Computed values

crystal, symmetry, case, functional, cell volume per atom [Å³/atom]
Hg2Cd3S3Se2, R3m, "(0001) biaxial strain, ε = -1%", r²SCAN, 26.7
ZrHfS2Se2, P3m1, "(0001) biaxial strain, ε = -1.2%", LDA, 21.7